Simulation summary

r²SCAN predicts that Co at the (10-12)[1-210] symmetric tilt grain boundary in hcp Ru (substituting for Ru 1.9 Å from the boundary plane, one solute atom per 0.69 nm²) (remark: this method missed its lab check) has a segregation energy from a substitutional site in bulk Ru (negative if bound) of -0.21 eV.